{"compound": "Sn2Ge2SeTe3", "system": "2D sheet", "method": "LDA", "remark": "doubtful: the gap is so narrow that the bands may be inverted", "mean electron mass [m_e]": 0.29}
{"compound": "hexagonal sodium lithium sulfide (NaLiS2)", "space_group": "No. 194", "method": "LDA", "mean electron mass [m_e]": 0.36}
{"compound": "monoclinic scandium copper indium oxide (ScCu2InO4)", "space_group": "No. 10", "system": "+1% biaxial strain in the (001) plane", "method": "GGA-PBE", "mean electron mass [m_e]": 0.67}
{"compound": "tetragonal ZrHfBiLiO6", "space_group": "No. 82", "method": "RPBE", "mean electron mass [m_e]": 0.48}
{"compound": "hexagonal rubidium sodium beryllium fluoride (RbNaBeF4)", "space_group": "No. 173", "method": "MS2", "mean electron mass [m_e]": 0.62}
{"compound": "PbGeO2", "space_group": "Cmc21", "system": "on the lattice of SnGeO2", "method": "rev-vdW-DF2", "mean electron mass [m_e]": 0.45}
{"compound": "orthorhombic Sn3GeO8", "space_group": "No. 65", "system": "-3% uniaxial strain along [001], other dimensions held", "method": "GGA-PBE", "mean electron mass [m_e]": 0.20}
{"compound": "trigonal MoWSe2Te2", "space_group": "No. 156", "system": "+6.75% shear strain between [11-20] and [0001]", "method": "optB88-vdW", "remark": "doubtful: the differences between the cells may be largely numerical noise or rounding", "mean electron mass [m_e]": 0.61}
{"compound": "hexagonal Li8GeO6", "space_group": "No. 185", "system": "+0.5% uniaxial strain along [1-100]", "method": "GGA-PBEsol", "mean electron mass [m_e]": 0.61}
{"compound": "orthorhombic CaGe6N8", "space_group": "No. 44", "method": "r²SCAN", "remark": "doubtful", "mean electron mass [m_e]": 0.73}
{"compound": "tetragonal strontium hafnium titanium oxide (Sr2HfTiO6)", "space_group": "No. 83", "method": "GGA-PBEsol", "mean electron mass [m_e]": 0.64}
{"compound": "trigonal Mo2S3Se", "space_group": "No. 156", "method": "LDA", "mean electron mass [m_e]": 0.53}